## dried non-crystalline SiO2 with strained, surface-exposed Si and free OH at an areal density of 1.4 nm⁻², Si atom (in F3Si; bonded to 3 F, and to O of the surface) of reacted SiF4 (split into F3Si (on O) and F (on Si)), coverage 0.69 per nm²
HSE06 ΔSCF on r²SCAN+rVV10 geometries results
remark: not checked against measurements; one small patch, and a learned potential made the glass; the surface is metastable, as it has a lower form; other products may be lower
Si 2p3/2 CLS relative to Si coordinated to 4 F in an isolated SiF4 molecule: -1.35 eV

## HfCl4 on Si(100)-(2×1) with each dimer atom capped by a single F, coverage 0.85 per nm², intact
ωB97M-V//r²SCAN+rVV10 results
remark: not checked against measurements; at best metastable, as a reacted form is lower in r2SCAN+rVV10
adsorption energy (negative if bound): -0.77 eV

## clean (110) facet of W, reaction [C2H3O2]* + Zr(NMe2)4 → NMe2* + [C2H3O2]Zr(NMe2)3* (Zr(NMe2)4 = tetrakis(dimethylamido)zirconium) at a full inhibitor layer of acetic acid (bound by AcOH → C2H3O2* + ½ H2; 7.4 per nm²), 1.48 nm² cell, gas at 10 Pa
transition-state theory on r²SCAN+rVV10 results
remark: not checked against measurements; from a constrained structure, not a true saddle; with estimated vibrations
log10 of the prefactor of the reaction from the adsorbed state in s⁻¹ at 250 °C: 8.0
log10[k(250 °C)/s⁻¹] for the adsorbed precursor state reacting: -58.9

## Ru(0001), with a quarter layer of O in hcp hollows (2×2), etch step HF(g) → F (on 1 Ru) + H (on 1 O) (HF splitting its H-F bond, starting over Ru and O), 1.01 nm² cell
r²SCAN+rVV10 results
remark: not checked against measurements
forward activation barrier starting from the adsorbed reactant: 0.22 eV
transition state energy with respect to the separated reactants: -0.33 eV
barrier height for the reverse reaction: 0.12 eV

## molecule of H2 occupying an interstice of the amorphous In2O3 network
HISS results
remark: a learned potential made the glass; not checked against measurements
H2 migration barrier standard deviation (lowest single hop per site, over sites next to voids, defect charge 0): 0.41 eV
spread (1σ) over sites adjacent to voids in the lowest elementary-step barrier for H2 cleavage into one cation-bound H and a hydroxyl at charge 0: 0.08 eV

## a-InGaZnO (In:Ga:Zn = 1:1:4), Zn atom (bonded to 4 O at 1.93 to 2.00 Å), defect-free, quenched sample 2
LAK on r²SCAN geometries results
remark: such values missed their lab check; a learned potential made the glass
⁶⁷Zn quadrupolar coupling constant C_Q: -6.9 MHz

## β-Si3N4 (space group P63/m), C on Si's site next to interstitial O, charge -2
r²SCAN results
Bader partial charge q on one silicon atom lying 3.0 Å from the defect center: 3.07 e
Bader partial charge q on one nitrogen atom lying 3.1 Å from the defect center: -2.21 e
Bader partial charge q on one silicon atom lying 3.2 Å from the defect center: 3.08 e
Bader partial charge q on one nitrogen atom lying 3.3 Å from the defect center: -2.31 e
average Bader charge of 2 Si atoms 3.6 Å from the defect center: 3.08 e
Bader partial charge q on one nitrogen atom lying 3.8 Å from the defect center: -2.30 e

## [Hf(NH2O)(OH)(H2O)5]²⁺(aq), dodecahedral, singlet, ligand bound by 1 O on N and 1 amine N; ligand, in any protonation state: hydroxylamine
ωB97M-V/SMD//B3LYP-D4 with 12 explicit outer waters results
summed IAO partial charge of the outer waters: 0.54 e

## otherwise H-saturated Si(001)(2×1), reaction GeH3* → GeH* + H2(g) (elimination from an adsorbed fragment; the group's H leaves with one of its own H atoms) at the two atoms of one dimer (Ge-GeH3 and Ge-H), 2.36 nm² cell
r²SCAN+rVV10 results
d(H–H) at the TS (bond formed): 1.27 Å
TS bond length of the shorter of the two Ge–H bonds that are cleaved: 1.58 Å
R(Ge-H) in the transition-state geometry, longer of the two bonds broken: 1.70 Å
lower bound on the imaginary mode frequency at the first-order saddle point: 1092 1/cm

## RuCp2 adsorbed on a free sheet of graphene, coverage 0.77 per nm², intact
rev-vdW-DF2//r²SCAN+rVV10 results
remark: not checked against measurements
adsorption energy (negative if bound): -0.45 eV

## single I-for-Ti substitution 4.0 Å under the terminating Al plane of Al3Ti(110), I relaxes off the site
RPBE on rescaled rev-vdW-DF2 geometries results
remark: the same calculation in rev-vdW-DF2 missed its lab check on pure metals; a host atom moved far off its site
incorporation energy of I in place of Ti (I supplied by gaseous HI minus ½ H2, displaced atom going to crystalline Ti): 3.93 eV

## ZB GaAs, N-vacancy pair (N_As–V_As), charge -1, C1 symmetry, local vibrational mode: the 2nd highest of 3
HSE06 at r²SCAN's lattice results
harmonic vibrational frequency (64-site supercell, single k-point): 457 1/cm

## rutile GeO2 (space group P42/mnm), P atom occupying a Ge lattice site
r²SCAN results
Bader charge of the P atom in charge state +1: 3.74 e

## Ta2Si (space group I4/mcm), antisite disorder, long-range order parameter 0.74, where 1 is ordered and 0 random, atoms at rest, averaged over directions
PBEsol + Kubo-Greenwood results
remark: not checked against measurements; spin-orbit coupling, which is left out, would probably raise it
electrical resistivity in the T → 0 limit: 151 μΩ-cm

## the reaction AlH(CH3)Cl* → AlHCl* + CH3* on Al-terminated Al3Ta(110)
harmonic transition-state theory on optB88-vdW//rev-vdW-DF2 results
remark: the same calculation in rev-vdW-DF2 missed its lab check on barriers
log₁₀ of the forward rate constant kf (s⁻¹) at 200 °C: 4.6
log₁₀ of the forward rate constant kf (s⁻¹) at 300 °C: 6.0
log₁₀ of the forward rate constant kf (s⁻¹) at 400 °C: 7.0
log10 kb (s⁻¹ per site, unit coverages) at 300 °C: 11.2
log10 of the reactive sticking coefficient at 300 °C: 0.0

## gaseous SnH2(OH)2, name: dihydridodihydroxotin
ωB97M-V//ωB97X-D3(BJ) results
proportion of O 2p character in the vertically ionised molecular orbital: 91 %
proportion of H 1s character in the vertically ionised molecular orbital: 7 %
root-mean-square (RMS) radius of the orbital from which the electron is removed in vertical ionization: 1.9 Å

## gas-phase reaction Bi(NMe2)3 + NH3 → Bi(NH2)(NMe2)2 + HNMe2
ωB97M-V//PBE0-D3(BJ) results
remark: not checked against measurements
reaction enthalpy ΔHr at T = 298 K: 3.6 kJ/mol
Gibbs energy change on reaction at 298 K and 1 bar: -6 kJ/mol
Gibbs energy change on reaction at 500 K and 1 bar: -13 kJ/mol
Gibbs energy change on reaction at 700 K and 1 bar: -21 kJ/mol

## single gas-phase pair of neutral Ti and Ge atoms, lowest electronic state found, relative to the separate atoms
scalar-relativistic CCSD(T) results
remark: not checked against measurements
interaction energy at a separation of 1.2 Å: 42.44 eV
interaction energy at a separation of 1.5 Å: 10.89 eV
interaction energy at a separation of 1.6 Å: 6.349 eV
interaction energy at a separation of 1.8 Å: 1.493 eV
interaction energy at a separation of 2 Å: -0.646 eV
interaction energy at a separation of 2.2 Å: -1.235 eV

## rhombohedral ZnInGaO4 (space group R3m), vanadium atom occupying an In lattice site, ordered model, charge +2, no free-carrier scattering, 1e20 defects/cm³
r²SCAN + T-matrix and Boltzmann transport results
remark: this method missed its lab check on dopants that give free carriers; the defect's scattering is probably a little low; the change in the bonds probably reaches beyond the atoms calculated; the real, disordered material conducts heat much less well
average phonon-defect scattering rate at 0.5 THz: 0.069 ns⁻¹
average phonon-defect scattering rate at 1 THz: 0.89 ns⁻¹
average phonon-defect scattering rate at 1.5 THz: 4.6 ns⁻¹
average phonon-defect scattering rate at 2 THz: 13 ns⁻¹
average phonon-defect scattering rate at 3 THz: 92 ns⁻¹
average phonon-defect scattering rate at 4 THz: 88 ns⁻¹

## gas-phase abstraction reaction of H atoms with GaF3 to give GaF2 and HF
transition-state theory with Eckart tunneling on PBE0-D3(BJ)//ωB97X-D3(BJ) results
log₁₀ of the rate coefficient in cm³ molecule⁻¹ s⁻¹ at 100 °C in the high-pressure limit: -12.7
log₁₀ of the rate coefficient in cm³ molecule⁻¹ s⁻¹ at 200 °C in the high-pressure limit: -12.2
log₁₀ of the rate coefficient in cm³ molecule⁻¹ s⁻¹ at 300 °C in the high-pressure limit: -11.8
log₁₀ of the rate coefficient in cm³ molecule⁻¹ s⁻¹ at 400 °C in the high-pressure limit: -11.6

## cubic SiC (space group F-43m), C knock-on, bonded to 4 Si, 184-atom cell at 0 K, kicked along [1 0.08 0.09], 55° from pointing at a bonded neighbour, on a line that passes 0.5 Å from the C atom 4.3 Å ahead, one trajectory after a recoil of 22.6 eV
PBEsol on r²SCAN geometries results
remark: not checked against measurements
highest potential energy of any trajectory frame, referenced to the ideal crystal: 17.27 eV

## otherwise H-terminated Ge(110), reaction Cl* + H* → HCl(g) (recombinative desorption) at two bonded surface atoms (Ge-Cl and Sn-H), 1.36 nm² cell
rev-vdW-DF2//r²SCAN+rVV10 results
remark: not checked against measurements
energy change of reaction, final state = separated products: 1.26 eV
reaction energy to the adsorbed products, before desorption: 1.08 eV
desorption energy of the gaseous product: 0.18 eV

## initially clean Ge(100)-p(2×2) with buckled dimers after adsorption of 12.5 Cl atoms per nm², 1.28 nm² cell
HSE06//r²SCAN+rVV10 results
remark: a rebuilt layer, which a real surface needn't reach; r2SCAN+rVV10 missed its lab check on level shifts
shift of the vacuum level from the unmodified surface, relative to the potential deep in the slab: 1.69 eV

## cyclo[CH2CH2CH2CH2CHCH] adsorbed on Si-terminated C49-TiSi2(021) (axes a < c < b)
optB88-vdW//rev-vdW-DF2 results
remark: the same calculation in rev-vdW-DF2 missed its lab check on binding energies
G_ads (harmonic), 10 Pa, 200 °C: 0.19 eV
G_ads (harmonic), 10 Pa, 300 °C: 0.47 eV
G_ads (harmonic), 10 Pa, 400 °C: 0.75 eV